- hydroxylated monoclinic ZrO2(001), with 7.5 bridging OH per nm², reaction O-H* + O-Ta(NMe2)4* → (O)2Ta(NMe2)3* + HNMe2 (later ligand exchange; following O-H* + Ta(NMe2)5 → O-Ta(NMe2)4* + HNMe2; the grafted Ta is bonded to two O of the surface), 1.07 nm² cell: rev-vdW-DF2//r2SCAN+rVV10 (remark: r2SCAN+rVV10 missed its lab check on barriers; other bonds change too) effective barrier with desorption included (largest climb from any state to a later one along the reaction path) 0.53 eV
- Cl-passivated Si₀.₅Ge₀.₅(100)-2×1 (1 Cl/dimer atom) at an added O coverage of 13.1 atoms nm⁻², removal of one surface atom as SiCl(g), 1.23 nm² supercell: HSE06//r2SCAN+rVV10 (remark: not checked against measurements; a rebuilt layer, which a real surface needn't reach; an upper bound; one random arrangement of the alloy) E_removal (easiest site found, any ligands from the surface) 6.19 eV
- cubic BAs (space group F-43m), interstitial Cl, charge +1: DFT-r2SCAN (remark: rough, as an atom is too loosely held to be harmonic) k_stretch(Cl–B) for the nearest B 15.4 eV/Å², k_stretch(Cl–As) for the nearest As 17.1 eV/Å², Cl–B stretching force constant for the 2nd nearest B atom 3.6 eV/Å², Cl–As stretching force constant for the 2nd nearest As atom 6.5 eV/Å²
- nitrided SiO₂ on the (0001) and (000-1) faces of 4H-SiC, O atom (bonded to 3 Si at 1.75 to 1.76 Å; 4.2 Å from the defect's centre; 3.1 Å into the amorphous SiO2 from the interface at the Si face (0001) of 4H-SiC) at an O vacancy (charge +1; spin moment 1 μB; 5.4 Å into the amorphous SiO2 from the interface at the C face (000-1) of 4H-SiC) in a stack: PBEsol ΔSCF on HSE06 geometries (remark: atoms' shifts narrowly missed their lab check; one small model of the interface; the carrier is trapped on other atoms nearby; not converged with the cell's size) oxygen 1s chemical shift excluding final-state screening, referred to the average photoemission line inside the amorphous SiO₂ film without the defect 2.33 eV
- hexagonal tantalum disilicide (space group P6₂22, no. 180), interstitial nitrogen (Nᵢ) diffusion: r2SCAN+rVV10 on rescaled r2SCAN geometries (remark: not checked against measurements; a lower path may have been missed) activation barrier for 3D migration neglecting zero-point vibrational energy 1.18 eV, 3D diffusion barrier with r2SCAN zero-point correction 1.14 eV
- orthorhombic silicon carbodiimide nitride (space group Aea2, no. 41), substitutional bismuth on the silicon site (Bi_Si): r2SCAN with HSE06 band edges (remark: spin-orbit coupling matters here, and is left out; the carriers may be the host's own; a charge may not be stable; the host's gap may be too narrow; this method missed its lab check) (1−/2−) thermodynamic transition level above the valence band edge 5.12 eV, (1−/2−) thermodynamic transition level below the conduction band edge 0.65 eV
- hexagonal molybdenum monocarbide (space group P6̄m2, no. 187), iron diffusing by the vacancy mechanism, Mo-site substitutional–vacancy pair, vacancy also on the Mo site: optB86b-vdW on r2SCAN geometries (remark: not checked against measurements) impurity–vacancy binding energy (positive if attractive) 0.13 eV
- gas-phase WOF₄ + (CH₃)₂NNH₂ ⟶ WO(CH₃N(CH₃)NH)F₃ + HF: CCSD(T)//ωB97X-D3(BJ) (remark: the same calculation in ωB97M-V missed its lab check on transition metals' reaction enthalpies) heat of reaction ΔH at 298 K -14.2 kJ mol⁻¹